Simulation summary

formula	system	method	remark	result
Li single atom on pristine 1T-phase HfSe2 monolayer, free-standing	transition state for permeation through the layer	r²SCAN+rVV10	-	magnitude of z relative to the sheet midplane 0.02 Å; net atomic charge of Li from Bader analysis 0.83 e; minimum Li–Se separation 2.27 Å; minimum Li–Hf separation 2.44 Å; deformation energy of the sheet 2.09 eV
Sr single atom on pristine 1T-phase TiS2 monolayer, free-standing	at its landing site	r²SCAN+rVV10	this method missed its lab check	magnitude of z relative to the sheet midplane 3.25 Å
one platinum atom on free-standing graphene with a six-atom hole (one ring) whose 6 rim atoms each carry one hydrogen atom	at its landing site	r²SCAN+rVV10	this method missed its lab check	magnitude of z relative to the sheet midplane 2.04 Å
one tantalum atom on an unsupported 1T-PtSe2 monolayer with two selenium vacancies, one on each side, at the closest possible distance	transition state for permeation through the layer	r²SCAN+rVV10	-	magnitude of z relative to the sheet midplane 0.17 Å; net atomic charge of Ta from Bader analysis 1.72 e; m_Hirshfeld(Ta) 0.03 μB; total spin moment M_tot 1 μB; minimum Ta–Pt separation 2.37 Å; minimum Ta–Se separation 2.50 Å
Y adatom on freestanding h-BN monolayer with one missing hexagonal ring (six atoms)	at its landing site	r²SCAN+rVV10	this method missed its lab check	magnitude of z relative to the sheet midplane 0.00 Å
single Na atom on free-standing graphene with an O-doped divacancy (4 rim C atoms replaced by O)	transition state for permeation through the layer	r²SCAN+rVV10	-	magnitude of z relative to the sheet midplane 0.00 Å; net atomic charge of Na from Bader analysis 0.88 e; minimum Na–O separation 2.02 Å; deformation energy of the sheet 0.64 eV
one Y atom on free-standing graphene with a six-atom hole (one ring) whose 6 rim atoms are replaced by O	where it lands	r²SCAN+rVV10	this method missed its lab check	magnitude of z relative to the sheet midplane 0.00 Å
single Y atom on freestanding pristine monolayer TaS2 in the 1H phase	at its landing site	rev-vdW-DF2	the same calculation in r2SCAN+rVV10 missed its lab check	magnitude of z relative to the sheet midplane 2.89 Å
one lead atom on an unsupported, defect-free hexagonal bilayer of SiO2	transition state for permeation through the layer	r²SCAN+rVV10	-	magnitude of z relative to the sheet midplane 1.74 Å; net atomic charge of Pb from Bader analysis 0.21 e; m_Hirshfeld(Pb) 1.18 μB; total spin moment M_tot 2 μB; minimum Pb–O separation 2.59 Å; minimum Pb–Si separation 2.98 Å
one Ca atom on free-standing pristine monolayer 1T-PtS2	at its deepest site	r²SCAN+rVV10	-	magnitude of z relative to the sheet midplane 2.71 Å; net atomic charge of Ca from Bader analysis 1.50 e; m_Hirshfeld(Ca) 0.00 μB; total spin moment M_tot 0 μB; minimum Ca–S separation 2.61 Å; minimum Ca–Pt separation 2.82 Å
single Zr atom on free-standing graphene with a divacancy co-doped by N and O alternating over its 4 rim sites	transition state for permeation through the layer	r²SCAN+rVV10	-	magnitude of z relative to the sheet midplane 0.80 Å; net atomic charge of Zr from Bader analysis 1.83 e; minimum Zr–O separation 2.03 Å; minimum Zr–N separation 2.08 Å; minimum Zr–C separation 2.56 Å; deformation energy of the sheet 2.22 eV
Mn adatom on free-standing DV-graphene	at its landing site	r²SCAN+rVV10	this method missed its lab check	magnitude of z relative to the sheet midplane 0.60 Å